PtGeS (space group Pca21), (100) surface by DFT-r2SCAN (remark: on (100), C next to Ge, H to Pt) → r²SCAN barrier height Eb for dissociative chemisorption of gaseous CH₄ 1.052 eV, DFT-r2SCAN reaction barrier for CH₄ dissociation from the adsorbed molecular precursor 1.15 eV, r2SCAN transition-state energy for CH₄ dissociation 1.05 eV, dissociative chemisorption energy of CH₄ with fragments on neighbouring sites at the r²SCAN level -1.17 eV
GaPtTi(112̄3) surface (space group P6₃/mmc, #194) by DFT-r2SCAN → surface energy 1.8 J m⁻²
Al₄C₅Hf₂(0001) surface (space group R3̄m, #166) by DFT-PBEsol → workfunction 4.1 eV
chalcopyrite BeP₂Si by DFT-r2SCAN → electronic contribution to the dielectric constant from r2SCAN 8.67
Ga2SbAs (space group I-42d) by RPBE → E_ads(H) from RPBE 0.76 eV
calcium nitride (space group Ia3̄, #206) by DFT-r2SCAN → density 2.66 g/cm³, energy of cohesion 4.12 eV per atom [measured: density = 2.67 g/cm³ (α, X-ray)]
CaCu₄Mg (space group F4̄3m, #216) by DFT-r2SCAN → bulk modulus K 86 GPa
As₂Hf₃Ru₃Si (space group P6̄2m, #189) by DFT-r2SCAN → net spin moment 0.0 Bohr magnetons per atom